Simulation summary

elemental silicon, interstitial Au atom, charge 0, spin 1/2, about Td symmetry, nucleus: Si with 4 Si at 2.36 Å, 7.08 Å from the atom with the most spin, mean of 4 alike by r2SCAN on HSE06 geometries (remark: this charge is never the stable one; probably depends on the cell's size) -> atomic spin population (Voronoi partitioning) 0.001 electrons
monoclinic HfO2 (P21/c), La on Hf's site next to interstitial H, charge -1, spin 1/2, about C1 symmetry, nucleus: La with 7 O at 2.24 to 2.48 Å and 1 H at 2.83 Å, part of the defect, 3.51 Å from the atom with the most spin by PBEsol on HSE06 geometries (remark: this charge is never the stable one) -> atomic spin population (Voronoi partitioning) 0.005 electrons
4H-carborundum, carbon divacancy (Va(C)–Va(C)), 4H polytype, charge -1, spin 1/2, on the quasi-cubic site of C and the quasi-cubic site of C, about C1 symmetry, nucleus: Si with 3 C at 1.88 to 1.89 Å, with the most spin by HSE -> atomic spin population (Voronoi partitioning) 0.373 electrons, N_s↑ − N_s↓ in the atom's PAW sphere 0.047 electrons, integrated p spin density inside the atomic PAW sphere 0.138 electrons, d-orbital spin population in the atom's PAW sphere 0.001 electrons